Calculated properties

Task: estimate the r2SCAN+rVV10 result for the reaction B(C2H5)3(g) → B(C2H5)2* + C2H5* (dissociative adsorption; B(C2H5)2 goes to the N atom and C2H5 to the Al atom) at two bonded surface atoms (bare Al and bare N) on pristine (11-20) facet of AlN (computational cell spanning 1.07 nm^2).
Answer: saddle-point distance R(B···N) of the bond formed in the reaction 1.51 Å, saddle-point distance R(C···Al) of the bond formed in the reaction 2.05 Å, TS bond length of the scissile B-C bond 2.27 Å and lower bound on the magnitude of the unstable-mode frequency at the transition state 270 cm⁻¹

Q: What does HSE06 + one-dimensional multiphonon theory give for Pd on Ga's site in CuAu-I ordered InGaAs2 (space group P-4m2) (net spin 0 μB at charge +1 and 1 μB at charge 0) (remark: such values missed their lab check badly, and real capture can be far faster)?
A: The hole capture cross section by direct multiphonon emission at room temperature for the defect in charge state 0 is 2.2e-14 cm², the hole capture cross section by direct multiphonon emission at 150 K for the defect in charge state 0 is 4e-14 cm², the hole capture cross section by direct multiphonon emission at 450 K for the defect in charge state 0 is 1.6e-14 cm², the hole capture coefficient Cp at room temperature by direct multiphonon capture, initial charge state 0 is 3.9e-07 cm³/s and the local Arrhenius activation energy of the cross-section for capturing a hole at charge 0, near 300 K is -0.02 eV.

Q: What does r²SCAN give for a Sn atom occupying a P lattice site in GaP (spin magnetic moments of 1 and 0 μB in charge states 0 and -1, respectively) (remark: such values missed their lab check)?
A: The reorganization energy in charge state 0, from the optimized geometry of charge state -1 is 0.14 eV, the SHR in charge state 0, from the geometry of charge state -1 is 6.7, the effective phonon frequency ħΩ for charge state 0 in the 0/-1 configuration coordinate diagram is 19 meV, the reorganization energy in charge state -1, from the optimized geometry of charge state 0 is 0.19 eV, the SHR in charge state -1, from the geometry of charge state 0 is 7.8 and the effective phonon frequency ħΩ for charge state -1 in the 0/-1 configuration coordinate diagram is 23 meV.

Task: estimate the r2SCAN+rVV10//rev-vdW-DF2 result for CH3NCH2 adsorbate on RhSi(011) in the MnP structure type (axis setting b < a < c), Si-terminated and precovered with 12.6 Si atoms per nm² (periodic surface cell of 1.58 square nanometres) (remark: the same calculation in rev-vdW-DF2 missed its lab check on clean surfaces; the surface itself rearranges; the search may have missed a lower arrangement of the layer).
Answer: adsorption energy (negative values indicate binding) -2.44 eV and adsorption energy difference from the bare surface (positive if weaker) -0.79 eV

Task: estimate the r2SCAN-D4//ωB97X-D3(BJ) result for the encounter complex for gas-phase conversion of TiH2I2 and BH3 into TiH3I and BH2I by ligand exchange (in the singlet electronic state) (remark: not checked against measurements).
Answer: H(298 K) − ΣH(free reactants, 298 K) -247.0 kJ mol⁻¹

Task: estimate the optB86b-vdW on r2SCAN geometries result for Ta diffusion by exchange with a vacancy in Mo2C (space group No. 60) (substituting for Mo, with an Mo vacancy partner, cell setting a < c < b) (remark: the same calculation in r2SCAN missed its lab check).
Answer: diffusion activation energy at constant vacancy concentration 2.58 eV

Task: estimate the LDA result for neodymium-doped HfO2 in the polar Pca2_1 phase, Nd on 6.25% of cation sites with compensating V_O on 1.56% of O sites (-2% biaxially strained (001) film, disorder represented by a single Hf30Nd2O63 SQS, concerted polarization flip along the tetragonal pathway) (remark: not checked against measurements; the tetragonal structure is distorted).
Answer: polarization reversal barrier 63.7 meV per formula unit, energy difference between the reversed and initial states at fixed dopant positions 37.1 meV per formula unit and half the switched polarization along c 55.2 μC cm⁻²

Q: What does PBEsol ΔSCF on HSE06 geometries give for an O atom (bonded to 2 Al at 1.76 Å and 1 In at 2.15 Å; 4.3 Å from the defect's centre; 1.3 Å into the amorphous Al2O3 from the interface) at an In dangling bond (backed by two P and one O) (charge 0; spin moment 1 μB; 0.4 Å into the InP from the interface) in a stack of Al2O3/InP(001) stack (In-terminated substrate) (remark: atoms' shifts narrowly missed their lab check; one small model of the interface)?
A: The initial-state O 1s binding energy shift relative to the same atom in the defect-free structure is 0.07 eV and the contribution of final-state screening to the oxygen 1s XPS shift compared with the same atom without the defect is -0.04 eV.

Task: estimate the rev-vdW-DF2 result for an ordered monolayer of the alcohol C8H18O (R-OH → RO* + H*, R = octyl, H* on a surface anion) on bare MgO(100) (3.25 molecules per nm², 2 per cell) (remark: protons moved, so the layer isn't quite the equation's product).
Answer: count of tail torsion angles in the gauche state 0 per cell, ⟨N_bonds⟩ (molecule–surface) 1 per molecule and average O(molecule)–Mg(surface) bond distance 2.08 Å

Q: What does transition-state theory with Eckart tunneling on PW6B95-D3(BJ)//ωB97X-D3(BJ) (ωB97X-V for some structures) give for the gas-phase ligand-exchange reaction RuCl4 + Al(C2H5)3 → Ru(C2H5)Cl3 + Al(C2H5)2Cl (remark: not checked against measurements; a ground state's spin is unsure; part of the path wasn't followed, so the barrier may be higher; overstated, as the saddle lies below the reactants)?
A: The log10 k at 100 °C (high-pressure limit, k in cm³ molecule⁻¹ s⁻¹) is -10.2, the log10 k at 200 °C (high-pressure limit, k in cm³ molecule⁻¹ s⁻¹) is -11.2, the log10 k at 300 °C (high-pressure limit, k in cm³ molecule⁻¹ s⁻¹) is -11.8 and the log10 k at 400 °C (high-pressure limit, k in cm³ molecule⁻¹ s⁻¹) is -12.3.

Task: estimate the GGA-PBEsol result for a 2-atom Nb cluster on Mo(110) (lowest form found, unreacted with the surface) (remark: the same calculation in r2SCAN+rVV10 missed its lab check; the program warned about an electronic state).
Answer: energy released per atom on forming the adsorbed cluster from free gas-phase atoms (positive if exothermic) 7.15 eV

Task: estimate the DD-PBE0 on HSE06 geometries result for a pair made of an interstitial H atom and a vacancy on the O sublattice in A-type La2O3 (charge -3, spin 1, on the O site with 4 La at a mean 2.39 Å, about C3v symmetry, nucleus: La with 1 H at 2.29 Å and 6 O at 2.39 to 3.01 Å, with the most spin, mean of 3 alike) (remark: hardly checked against measurements for such a metal; not fully relaxed; the orbital term is left out, and may be large; the isotropic part lacks core polarization).
Answer: isotropic HFCC for lanthanum-139 56.8 MHz and axial component T of the ¹³⁹La A-tensor (A∥ = a_iso + 2T) -5.58 MHz

Q: What does r2SCAN+rVV10 give for an As dangling bond backed by one As atom, one Ga atom and one In atom near the Al2O3 interface with the As-terminated (001) face of In0.5Ga0.5As (1.4 Å into the In0.5Ga0.5As from interface 2, the lower As-terminated (001) face of In0.5Ga0.5As against Al2O3, total charge 0, reaction: among the atoms of As-H + HF, a step that breaks As-H, As-H and Al-F and forms As-F and H-H) (remark: one path at one site in one model; a more direct path may be much lower; more than one step, with one saddle converged; not checked against measurements)?
A: The Ea,fwd is 2.14 eV.

Q: What does RPBE//r2SCAN+rVV10 give for the reaction SiH3(g) + Cl* → SiH3Cl(g) (abstraction by a radical) at a surface Ge atom on chlorine-covered germanium (110) surface (1.36 nm² simulation cell) (remark: r2SCAN+rVV10 missed its lab check on barriers; includes the strain of a crowded layer; no saddle was found)?
A: The overall barrier height, largest energy difference between any state and a later, higher one, counting desorption is 0.00 eV.

Task: estimate the r²SCAN result for Y diffusion by exchange with a vacancy in Ni2Al3 (space group No. 164) (on the Al sublattice, in a pair with one Al vacancy) (remark: this method missed its lab check).
Answer: diffusion activation energy at constant vacancy concentration 0.48 eV

Task: estimate the transition-state theory on RPBE//r2SCAN+rVV10 result for the reaction OH* + H2S → SH* + H2O (surface group's replacement) on hydroxylated (110) face of rutile SnO2 with 4.7 terminal OH and 4.7 bridging OH per nm² (1.29 nm² simulation cell) (remark: not checked against measurements; sensitive to the slab's thickness).
Answer: log10(rate/s⁻¹) per free site from the gas at 1 Torr, 100 °C -17.8, log10(rate/s⁻¹) per free site from the gas at 1 Torr, 200 °C -13.7, log10(rate/s⁻¹) per free site from the gas at 1 Torr, 300 °C -10.9 and log10(rate/s⁻¹) per free site from the gas at 1 Torr, 400 °C -9.0

Q: What does PBE0-D3(BJ)//ωB97X-D3(BJ) give for the gas-phase reaction WCl5(py) + e⁻ → WCl4(py)⁻ + Cl (py: pyridine) (remark: not checked against measurements)?
A: The thermochemical threshold at 0 K is 0.78 eV.

Task: estimate the rev-vdW-DF2//r2SCAN+rVV10 result for the reaction HCl(g) → Cl* + H* (dissociative adsorption) at two atoms of one trimer (bare As and bare As) on (111)B-oriented GaAs with a clean 2×2 surface (1.66 nm² simulation cell) (remark: r2SCAN+rVV10 missed its lab check on barriers; a lower path may exist).
Answer: Ea from the adsorbed state 1.28 eV, relative energy of the transition state (zero = separated reactants) 0.97 eV and Ea,rev 0.03 eV

Q: What does r²SCAN give for Ti solute in NbAl3 (space group No. 139) (Δμi ≤ 0 and vacancy E_f ≥ 0 as the only bounds on the rich limits, no limits from other compounds) (remark: this method missed its lab check; this route is in doubt)?
A: The equilibrium activation energy for diffusion by the Al vacancy mechanism, relative to its most stable site (Nb-rich limit) is 2.99 eV and the activation energy for Al-vacancy-mediated diffusion at equilibrium under Al-rich conditions, referenced to the most stable site is 5.80 eV.

Q: What does rev-vdW-DF2 give for the reaction Ti(CH3)2Cp2* → Ti(CH2)(CH3)Cp2* + H* on Si-terminated C54-TiSi2(111) precovered with 13.2 H per nm² (1.82 nm² cell) (remark: this method missed its lab check on clean surfaces' barriers; the layer has a lower arrangement that the search missed; the barrier may be too high, as the path starts above the reactants' lowest state; the surface itself rearranges; counts from the reactant's rearranged layer; the top may be too high, as its layer is in a higher form than the reactant's; the search may have missed a lower arrangement of the layer; may include a further rebuilding of the surface; only an estimate, as no saddle converged)?
A: The TS energy vs. gas-phase reactant is 1.44 eV and the ΔETS relative to the clean surface (gas-phase reference for both) is 1.63 eV.

Task: estimate the rev-vdW-DF2 result for SiH4 on NiSi2(111) with Si termination and an Ni precoverage of 15.6 per nm² (periodic surface cell of 1.15 square nanometres) (remark: this method missed its lab check on clean surfaces; it binds differently on the clean surface).
Answer: adsorption energy difference from the bare surface (positive if weaker) -1.38 eV

Q: What does rev-vdW-DF2//r2SCAN+rVV10 give for the reaction Zr(NH3)* + NH3(g) → Zr(NH3)2* at a top Zr atom (originally bonded to 6 F) on amorphous-state ZrF4 (in-plane supercell area: 1.39 nm2) (remark: not checked against measurements; one site of one small amorphous model)?
A: The ΔE of ligand uptake is -1.22 eV.

Q: What does r2SCAN+rVV10 give for the reaction HF(g) → HF(surface, split or whole) on TiO2-terminated tetragonal SrTiO3(001), initially clean, with 9.9 HF nm⁻² adsorbed (in-plane supercell area: 1.21 nm2) (remark: not checked against measurements; a rebuilt layer, which a real surface needn't reach)?
A: The average reaction energy from zero to this coverage is -1.68 eV and the mean reaction energy between 7.4 nm⁻² and this coverage is -1.16 eV.

Q: What does r2SCAN+rVV10 give for a wurtzite Ga0.67Sc0.33N(0001) film sandwiched between two Mo(110) electrodes under short-circuit boundary conditions (8 cation layers, ordered zigzag-chain alloy, bcc Mo electrodes lattice-matched to the film, monodomain) (remark: not checked against measurements)?
A: The mean out-of-plane polar shift between the cation and anion sublattices in the bulk is 0.58 Å.

Task: estimate the GGA-PBEsol result for an adsorbed Ta 3-mer on clean rutile-type TiO2(110) (lowest-energy isomer identified, without surface reaction) (remark: the same calculation in r2SCAN+rVV10 missed its lab check; rests on an intact structure that is metastable against reacting with the surface; depends on the slab's thickness).
Answer: energy per atom relative to the bulk metal 2.00 eV and energy released per atom on forming the adsorbed cluster from free gas-phase atoms (positive if exothermic) 6.93 eV

Task: estimate the binary-encounter-Bethe (BEB) theory on G0W0 levels//ωB97X-D3(BJ) result for gaseous Zr(OH) (name: hydroxozirconium) (remark: not checked against measurements).
Answer: k_ion (Maxwellian electrons, kBT = 2 eV) 3.1e-15 m³/s, k_ion (Maxwellian electrons, kBT = 3 eV) 1.2e-14 m³/s, k_ion (Maxwellian electrons, kBT = 5 eV) 3.9e-14 m³/s and k_ion (Maxwellian electrons, kBT = 10 eV) 1.1e-13 m³/s

Task: estimate the r²SCAN result for C-doped GaSb (F-43m, 6.25% of Ga sites substituted, 1.1×10²¹ cm⁻³) (without spin-orbit coupling, r2SCAN+rVV10 cell size and shape kept as before doping, periodically spaced neutral dopants) (remark: not checked against measurements; its carriers are neither clearly free nor bound).
Answer: CBM-referenced L-valley energy of the dopant-free host 0.195 eV and Δ-valley energy at 0.81 Γ–X relative to the CBM (undoped) 0.559 eV

Q: What does HSE06 on r2SCAN geometries give for an O atom (bonded to 2 In and 1 Ga at 1.84 to 2.18 Å) in amorphous In-Ga-Zn-O (In:Ga:Zn = 1:2:1) (sample 8, generated by quenching, no defect introduced) (remark: such values missed their lab check; a learned potential made the glass)?
A: The ¹⁷O quadrupole coupling C_Q (eQV_zz/h) is 5.46 MHz.

Task: estimate the GGA-PBEsol result for the band of the O-H stretch of weakly hydrogen-bonded OH bonded to Si (one mode per cell) at the reacting site before the step O-HfCl3* + tBuOH → O-HfCl2(OtBu)* + HCl (earlier: HfCl4 binds at O-H and loses Cl as HCl) on α-cristobalite SiO2(101) surface with 4.9 single silanol groups per nm² (slab model with a cell area of 1.6 nm²) (remark: not checked against measurements).
Answer: infrared intensity per cell for polarization perpendicular to the surface 1.2 km/mol

Q: What does ωB97M-V/SMD//B3LYP-D4 give for the aqueous-phase Si-O bond-breaking reaction between the H2PO4⁻ anion and Si(OH)3-OH (plus 3 explicit H2O, etchant conc. 1 M, proceeding associatively) (remark: this method missed its lab check)?
A: The solvation part of ΔG_act (continuum model, T = 25 °C) is 95.9 kJ mol⁻¹, the zero-point vibrational energy (ZPVE) contribution to the Gibbs energy of activation at 25 °C is 5.9 kJ mol⁻¹, the thermal enthalpy contribution to the Gibbs free energy of activation at 25 °C is -4.4 kJ mol⁻¹ and the entropic contribution (−TΔS‡) to the Gibbs free energy of activation at 25 °C is 61.0 kJ mol⁻¹.

Q: What does transition-state theory with Eckart tunneling on ωB97M-V//ωB97X-D3(BJ) give for the gas-phase oxidative addition Mo(EtCp)2 + CH3OH → MoH(CH3O)(EtCp)2 (remark: this method missed its lab check on rates; needs a change of spin, so may be far slower; another path, which needs no crossing of spins, may set the rate; may be far slower at low pressure)?
A: The log10 per-collision reaction probability (singlet PES, HPL, 100 °C) is -14.3, the log10 per-collision reaction probability (singlet PES, HPL, 200 °C) is -12.8, the log10 per-collision reaction probability (singlet PES, HPL, 300 °C) is -11.7 and the log10 per-collision reaction probability (singlet PES, HPL, 400 °C) is -10.9.

Q: What does r²SCAN give for a Ga atom (bonded to 4 O; 2.98 Å from the defect) at interstitial H (charge -1; as H on metal; nearest metals Zn at 1.7 Å, Ga at 1.8 Å, In at 2.6 Å, Ga at 3.0 Å and Zn at 3.0 Å) in amorphous In-Ga-Zn-O (In:Ga:Zn = 2:1:3) (remark: not checked against measurements; a learned potential made the glass; usually not the lowest form at this charge; without the cell's charged background, about 0.2 eV higher per unit of positive charge; with the core hole its sign may differ)?
A: The Ga 1s XPS binding energy shift (initial-state approximation) referenced to the mean of all Ga sites in the defect-free film is 0.06 eV and the initial-state Ga 1s core-level shift (CLS) from the same atom's binding energy in the pristine structure is -0.06 eV.